Computed values

r²SCAN predicts that As₃K₂Sn₃Tl (P3m1) has a volume of 31.2 Å³/atom.
HSEsol predicts that BaI₃Tl (R3c) has a calculated least direct gap of 4.12 eV, a density of 4.82 g/cm³ and an energy above competing phases of 49 meV/atom.
r²SCAN gives As₄Ba₂FeMn₃ (Pmma) a largest atomic moment of 3.90 μB, a magnetisation of 0.00 T and a lead of parallel spins over the best other order of -324 meV per magnetic atom.
r2SCAN+D4 predicts that Cl₇NP₂ (C2/c) has a density of 1.95 g/cm³ and an energy above competing phases of 22 meV/atom.